Simulation summary

Ga4SnSb2Se (I-4) / r2SCAN meta-GGA / density ρ: 5.35 g/cm^3 / energy relative to competing phases: 56 meV per atom / E_coh per atom: 3.01 eV atom⁻¹
Bi3InTe6 (No. 8), neutral tellurium vacancy, Te-rich / r2SCAN+rVV10 / formation energy E_f: 1.60 eV
I-copper tungsten selenide / r2SCAN meta-GGA / electronic part of the relative permittivity at the r²SCAN level: 7.29
tetragonal spinel lithium zinc niobate / r2SCAN meta-GGA / density ρ: 4.94 g/cm^3 / energy relative to competing phases: 0 meV per atom / E_coh per atom: 5.44 eV atom⁻¹
OsAl (Pm-3m), (221) surface / r2SCAN meta-GGA / E_surf: 2.74 J/m2
YSc2S3 (No. 164) / r2SCAN meta-GGA / surface energy for the energetically favored orientation and termination: 0.59 J/m2 / work function of the most stable termination of the lowest-energy surface: 2.60 eV
Ag2HgGeTe2Se2 (No. 5) / G0W0 with spin-orbit coupling / computed band gap: 0.37 eV
YPd3Au2 (P6/mmm) / r2SCAN meta-GGA / B_0: 143 GPa
AlGePo (No. 166) / r2SCAN+D4 / shear modulus: 18 GPa / Young's modulus (Y): 45 GPa
Co3CuAl4 (No. 123) / r2SCAN meta-GGA / average formation energy E_f for a vacancy set: 0.94 eV
Zr6ZnGa (No. 123), (113)-oriented surface / r2SCAN meta-GGA / E_surf: 1.84 J/m2
Ca7Mg24NiO32 (Fmmm) / r2SCAN0 / formation energy per atom: -2.93 eV atom⁻¹